Q: What does DFT (PBEsol) give for La3O4I (P4/mmm) (on the lattice of La3O4At)?
A: The lowest optical phonon at the zone centre (negative if imaginary) is 33.82 cm⁻¹, the mean electronic relative permittivity is 4.773, the long-wavelength refractive index (mean over directions) is 2.185 and the birefringence (extraordinary less ordinary index) is -0.161.

Q: What does HSE06 hybrid DFT give for MoVAl6 (P4/mmm, #123)?
A: The lowest optical phonon at the zone centre (negative if imaginary) is 149.5 cm⁻¹.

Q: What does DFT (PBEsol) give for Al4PAsSb2 (R3m) (+2.4% shear strain between [1-100] and [11-20])?
A: The lowest optical phonon at the zone centre (negative if imaginary) is 40.96 cm⁻¹.

Q: What does r2SCAN meta-GGA give for Lu3O4Br (P4/mmm)?
A: The lowest optical phonon at the zone centre (negative if imaginary) is -48.36 cm⁻¹, the mean electronic relative permittivity is 4.151, the long-wavelength refractive index (mean over directions) is 2.038 and the birefringence (extraordinary less ordinary index) is -0.172.

Q: What does MACE-MPA-0 (machine-learned potential) give for GaSnSb (P-3m1, #164) (-3% axial strain in the [1-100] direction)?
A: The lowest optical phonon at the zone centre (negative if imaginary) is 11.48 cm⁻¹.

Task: estimate the DFT (PBEsol) result for Ba2SrSnSe3S (Pm, #6).
Answer: lowest optical phonon at the zone centre (negative if imaginary) 42.14 cm⁻¹

Q: What does PET-OMat-S (machine-learned potential) give for In4Al3As2Bi5 (R3m, #160) (fixed In4Al3As2Sb5 cell)?
A: The lowest optical phonon at the zone centre (negative if imaginary) is 13.32 cm⁻¹.

Task: estimate the GFN1-xTB (tight binding) result for Pb2SeTe (P4/nmm, #129) (biaxial ε_∥ = +1.6%, (001) plane).
Answer: lowest optical phonon at the zone centre (negative if imaginary) -107.7 cm⁻¹